Simulation summary

We ran MACE-MPA-0 (machine-learned potential) on a Hf_{Y} center (14-fold site) in Y5Ir3 in No. 193 (1 out of 20) and found that its substitution energy is -0.1 eV. When the (001) surface of Co8Au in I4/mmm (3.5 Å film) is calculated with PBEsol+DMFT, the largest lasting moment of a d shell in the paramagnet is 1.430 μB, the largest instantaneous moment of a d shell is 1.804 μB and the mass enhancement of the quasiparticles is 4.913. When YPd2Ga in Pnma is calculated with SevenNet-l3i5 (machine-learned potential), the volume is 19 Å³ per atom. When the (100) surface of Ti2NbCN2 in I4mm (6.1 Å film) is calculated with BLYP, the work function is 2.8 eV. When tetragonal Fe2B is calculated with MS2, the magnetic moment is 1.4 μB per atom. In the lab, Fe2B (I4/mcm) shows a saturation moment per atom of 1.27 μB (0 K, absolute saturation). When Ir5Co in No. 189 is calculated with rMS-RPBEl (remark: not the ground state), the magnetic moment is 0.4 μB per atom. We ran sX-LDA on a Se_{S} center (next to 3 Mo) in ordered W0.25Mo0.75STe in No. 187 (1 out of 16) and found that its calculated gap between filled and empty levels is 0.000 eV. When a Ga_{Ge} center (site 2 of 2) in ordered Sn0.125Ge0.25Si0.625 in No. 25 (1 out of 8) is calculated with MACE-MPA-0 (machine-learned potential), the substitution energy is 0.3 eV. When the (100) Ra2PdO3 surface in No. 71 (7.9 Å slab) is calculated with DFT (LDA) (remark: doubtful: it includes the strain energy of another functional's geometry), the surface energy is 1.0 J/m². We ran DFT-HSE06 on the (10-10) LiSnS2 surface in No. 166 (6.5 Å slab) and found that its density of states within about 0.2 eV of the Fermi level is 0.147 states/eV per atom. We ran DFT (LDA) on a neutral V_{Se} center (site 1 of 2) in ordered PbS0.4Se0.6 in No. 71 (30-atom cell, μi = μi(pure element)) (remark: doubtful: it includes the strain energy of another functional's geometry) and found that its formation energy is 2.5 eV. When the (110) Zr4RuRh surface in No. 123 (9.3 Å slab) is calculated with DFT-HSE06, the work function is 3.9 eV. We ran DFT-HSE06 on the (100) surface of Mg2CdS2Se in Cmc21 (6.2 Å film) and found that its ionization energy is 6.7 eV. We ran HSEsol on the (10-10) HfMoSi surface in No. 189 (18.2 Å slab) and found that its density of states within about 0.2 eV of the Fermi level is 0.619 states/eV per atom. We ran HISS on BaZnGa in No. 194 and found that its density of states within about 0.4 eV of the Fermi level is 0.702 states/eV per atom. We ran PBE0 on ordered LiAl0.5Ga0.5Se2 in No. 7 and found that its calculated band gap is 4.1 eV. We ran DFT-HSE06 on SrSbS2I in No. 11 and found that its calculated band gap is 2.4 eV. When the (100) HfV2P surface in No. 63 (5.0 Å slab) is calculated with r2SCAN+SOC (remark: doubtful: it includes the strain energy of another functional's geometry), the surface energy is 2.8 J/m². We ran r2SCAN+SOC on a neutral V_{Ga} center (4-fold site) in Sr2Au3Ga6 in No. 157 (33 atoms per supercell) and found that its density of states within about 0.4 eV of the Fermi level is 0.408 states/eV per atom. When the (001) La2GaTe surface in No. 63 (17.4 Å slab) is calculated with DFT-HSE06, the work function is 2.8 eV. We ran DFT-r2SCAN on CuBSSe in Cc and found that its volume is 15 Å³ per atom. When the (11-20) surface of Co2PtNiCu4 in P3m1 (5.1 Å film) is calculated with MACE-MPA-0 (machine-learned potential), the surface energy is 1.7 J/m². When ordered BaTe0.25Se0.75 in No. 229 is calculated with WC, the electron effective mass is 0.29 electron masses. We ran DFT-PBEsol on Mg2CdZnSe4 in Cm and found that its bulk modulus is 52 GPa.